First-principles data

hybrid DFT (HSE06) predicts that the (10-11) surface of LaY4 [R-3m] (9.2 Å film) has a calculated bandgap energy of 0.00 eV. DFT (PBEsol) gives Sn substituting for Sb in Ga3PAsSb [P21] (1 in 8) a calculated electronic gap between occupied and empty levels of 0.000 eV. HISS gives ordered Mg$_{0.4}$Zn$_{0.6}$S (100) [Imm2] (7.7 Å slab) a calculated minimum direct band gap of 4.433 eV. DFT (PBEsol) gives TaCuZn2 [P4/mmm] a lowest zone-center optical phonon frequency (negative if imaginary) of 111.9 1/cm. DFT (PBEsol) predicts that the (10-10) surface of Mg4Rh2Ag3 [P-3m1] (7.7 Å film) has a surface energy of 1.52 J/m^2. hybrid DFT (HSE06) predicts that Nb substituting for Ta in Ba2LaTaO6 [R-3] (25% Nb) has a cell length a of 6.140 angstrom, a c-axis lattice parameter of 14.79 angstrom, an average distance from the dopant site to its 6 nearest neighbors of 1.996 angstrom and a relative variation of the volume per atom of -0.075 %. hybrid DFT (HSE06) gives Zn$_4$Pt$_5$W (110) [P4/mmm] (5.9 Å slab) a calculated bandgap energy of 0.00 eV. hybrid DFT (HSE06) gives ruthenium incorporated on the cobalt sublattice (site 1 of 4) in Co$_4$Si$_5$ [P2$_1$/m] (1/16 substitution) a substitution energy of -0.25 eV.